First-principles data

Within PBEsol, CoTiN2 (P3m1, No. 156) is found to have a Debye temperature (elastic) of 649.2 K.

Within LDA, rock-salt TiC (Fm-3m) (+1% uniaxial strain along [110], other dimensions held) is found to have an average DOS within approximately ±0.2 eV of the Fermi level of 0.155 states/eV per atom and a ⟨v_F⟩ of 5.406 10⁵ m/s.

Within rev-vdW-DF2, ZrSn3S5Te3 (P3m1, No. 156) is found to have an average DOS within approximately ±0.4 eV of the Fermi level of 0.332 states/eV per atom.

Within GW (G0W0@PBE), In2SeS (P-3m1, No. 164) is found to have a computed band gap of 1.33 eV.

Within HSE06, Na2LiPSe4 (I-4) is found to have an energy at which optical absorption first reaches 10 per micrometre of 4.109 eV, a reflectivity at 589 nm of 14.97 %, a refractive index at a wavelength of 589 nm of 2.262, an optical extinction coefficient at a wavelength of 589 nm of 0.000, a refractive index at a wavelength of 193 nm of 2.079 and an optical extinction coefficient at a wavelength of 193 nm of 1.391.

Within PBEsol, OII-HfO2 ((001) biaxial strain, ε = -3%) is found to have an electron effective mass m* of 0.78 mₑ.

ZrTaSiSn (P3m1, No. 156) was studied in r²SCAN, where its average DOS within approximately ±0.4 eV of the Fermi level equals 0.477 states/eV per atom.

RbSrSb (P63/mmc, No. 194) was studied in LDA, where its average volume per atom equals 34.1 Å^3/atom.

Within rVV10+U, fluorite NpO2 is found to have a largest on-site spin moment of 2.714 Bohr magnetons.

Within OFR2, orthorhombic Mo2C ((100) biaxial strain, ε = +1%) is found to have an average DOS within approximately ±0.4 eV of the Fermi level of 0.568 states/eV per atom.

Mg4Au3In (P4/mmm, No. 123) was studied in PBEsol, where its average DOS within approximately ±0.2 eV of the Fermi level equals 0.301 states/eV per atom.

Within PET-OMat-S (machine-learned potential), Fe2CoNi5 (Pmmm, No. 47) (+2.4% axial strain in the [001] direction) is found to have an average volume per atom of 11.1 Å^3/atom.